DFT results

When a complex of a missing O atom and a H interstitial (v_O–H_i) in β-Ga2O3 (C2/m) (3-fold Ga-coordinated O site, mean distance 1.91 Å, total magnetic moment 1 μB for q = +2 and 0 μB for q = +1, metastable configuration for q = +1) is calculated with HSE06 + one-dimensional multiphonon theory (remark: one charge is never the lowest (negative U); the pair isn't bound at some charges; near or past the s-wave limit, so it only shows fast capture; such values missed their lab check badly, and real capture can be far faster), the direct multiphonon capture cross-section at 300 K (electron capture at charge +2) is 4.5e-14 cm², the direct multiphonon capture cross-section at 150 K (electron capture at charge +2) is 3.1e-14 cm², the direct multiphonon capture cross-section at 450 K (electron capture at charge +2) is 7.3e-14 cm², the direct multiphonon capture coefficient at 300 K (electron capture at charge +2) is 1e-06 cm³/s and the activation energy of the capture cross-section near 300 K (electron capture at charge +2) is 0.03 eV.

When off-center N on the Si site in tetragonal Mo5Si3 (I4/mcm) (Si on Wyckoff site 8h) is calculated with PBEsol + defect scattering theory (remark: not checked against measurements), the residual resistivity in the dilute limit (averaged over directions) is 41.4 μΩ cm per at.%.

When cubic TiN (Fm-3m) is calculated with DFT (r2SCAN), the mean Bader charge of Ti is 1.81 e and the mean Bader charge of N is -1.81 e.

We ran HSE06 on r2SCAN+rVV10 geometries on a free-standing (111) film of 3 cation layers cut from polar orthorhombic (Pca21) ZrO2 (polar axis c, with 4 H2O taken up on each face and 1 × (H⁺ taken off on the positive face and H⁺ added on the negative face) per 46 Å² cell) (remark: not checked against measurements; some molecules are loosely bound and turn easily; sensitive to the arrangement of H; the k-mesh can miss a band edge) and found that its ionisation energy (polarization's positive face) is 7.01 eV, its ionisation energy (polarization's negative face) is 6.37 eV, its electron affinity (polarization's positive face) is 1.24 eV, its electron affinity (polarization's negative face) is 0.60 eV and its theoretical band gap (counting any surface states) is 5.77 eV.

We ran RPBE on rescaled r2SCAN geometries on an unsupported Ø 0.43 nm nanowire with [100] axial orientation, made of orthorhombic RhSi (Pnma) (6 atoms per unit cell, composition Rh3Si3, T = 300 K, transport along the wire axis) (remark: not checked against measurements; partly reconstructed from the ideal cut) and found that its ballistic conductance (Fermi level shifted by -0.2 eV) is 0.971 G₀, its ballistic conductance (Fermi level shifted by -0.1 eV) is 0.993 G₀, its ballistic conductance (Fermi level shifted by +0.1 eV) is 0.999 G₀ and its ballistic conductance (Fermi level shifted by +0.2 eV) is 0.974 G₀.

We ran scalar-relativistic CCSD(T) on a pair of neutral S and Hg atoms in vacuum (energy: CM frame, scattering: classical, potential: repulsive part, state: lowest found) (remark: not checked against measurements) and found that its momentum-transfer cross section (at 100 eV) is 4.21 Å² and its momentum-transfer cross section (at 300 eV) is 2.65 Å².

We ran HSE06 on r2SCAN geometries on a Zn atom (neighbours O at 1.92, 1.96 and 1.98 Å; H at 1.68 Å; nearest metal Zn at 2.89 Å; 1.68 Å from the defect) at an O vacancy holding one H (charge -1; as H on metal; the missing O was bonded to 1 In and 2 Zn; nearest metals Zn at 1.9 Å, Zn at 1.9 Å, In at 2.5 Å, Zn at 3.0 Å and Ga at 3.1 Å) in In-Ga-Zn oxide (amorphous, 1:1:4 metal atomic ratio) (remark: such values missed their lab check; a learned potential made the glass; metals trap two of the electrons, and in HSE06 such forms are almost never as stable as charge +1; includes a lasting rearrangement of the glass) and found that its quadrupole coupling C_Q of ⁶⁷Zn is 7.0 MHz and its field-gradient asymmetry η is 0.06.

We ran ωB97M-V//ωB97X-D3(BJ) on gaseous SiH3(CH2Ph) (name: (benzyl)silane) and found that its C 2p share of the orbital emptied by vertical ionization is 92 % and its root-mean-square radius of the orbital emptied by vertical ionization is 2.1 Å.

We ran hybrid DFT (HSE06) on B replacing As (BAs) in GaAs (lowest formation energy configuration for each q) (remark: it may have changed its form) and found that its change in formation energy at -1% strain under uniaxial stress along [110] in the most favourable orientation (charge 0) is -142 meV.

We ran rev-vdW-DF2 on a single Ta_Si defect 2.7 Å beneath the Si-terminated IrSi(011) surface (b < a < c setting) (remark: this method missed its lab check on pure metals; a whole plane shifted sideways, so it may depend on the slab's size) and found that its substitution energy (Ta taken from solid Ta, Si returned to solid Si) is 0.55 eV.

We ran r2SCAN+rVV10 on O adsorbed on clean W(110), coverage 1.2 nm⁻² (in-plane supercell area: 0.85 nm2) and found that its mean Bader charge (added O bonded to 3 W) is -1.17 e and its mean O-W bond length (added O bonded to 3 W) is 2.050 Å.

When a top Hf atom (originally bonded to already come out onto the surface, 6.3 Å from its site, and has 6 F) carrying 2 Br (the surface has 2 F fewer) on fluorinated monoclinic HfO2(-111), with 18.3 F per nm² (in a rebuilt form of the surface, 1.31 nm² cell) is calculated with r2SCAN+rVV10 (remark: the surface has many rebuilt forms, and lower ones may exist; the surface is metastable, as it has a lower form), the Bader charge of the Hf atom is 2.62 e, the total Bader charge of the ligands is -1.16 e, the outward displacement of the Hf atom is 0.00 Å, the length of the Hf atom's shortest bond to the surface is 2.18 Å and the number of the Hf atom's remaining bonds to the surface is 3.